DFT results

When Sr2CdWO6 (#44) is calculated with DFT-LDA (remark: doubtful: it includes the strain energy of another functional's geometry), the energy relative to the I4/m phase is 64.52 meV atom⁻¹.

When PbZrO3 (#99) is calculated with DFT (PBE), the energy relative to the I4/m phase is -24.45 meV atom⁻¹.

We ran SevenNet-l3i5 (machine-learned potential) on cubic PbTiO3 (Pm-3m) (started as Pmmm) and found that its energy relative to the I4/m phase is 35.72 meV atom⁻¹.

When NbCl5 (Immm) is calculated with DFT (PBE) (remark: doubtful: it includes the strain energy of another functional's geometry), the energy relative to the I4/m phase is 354.3 meV atom⁻¹.

When Li6NBr3 (#225) is calculated with MS2 (remark: doubtful: it includes the strain energy of another functional's geometry), the energy relative to the I4/m phase is 32.81 meV atom⁻¹.

We ran DFT-LDA on NiO2 (#166) (C2/m starting geometry) and found that its energy relative to the I4/m phase is -22.48 meV atom⁻¹.